DFT results

cubic Li$_{2}$MgSn intermetallic (Fm$\bar{3}$m) by PBE -> formation energy per atom -0.34 eV per atom
filled skutterudite Os$_{4}$CaSb$_{12}$ by WC (remark: doubtful) -> DOS within ~0.4 eV of E$_{F}$ 0.525 states/eV per atom
tetragonal Cd$_{2}$AgCCl (P4/mmm) by r2SCAN -> lattice parameter a 4.557 Å, lattice parameter c 4.437 Å, theoretical density 6.850 g/cm³, ⟨d$_{NN}$⟩ 2.435 Å, min. Ag–1NN distance 2.219 Å, maximum first-shell bond length around silver 2.219 Å
Hf4AlN3 (P63/mmc), on the lattice of Ti4AlN3 by PBE -> DOS within ~0.4 eV of E$_{F}$ 0.206 states/eV per atom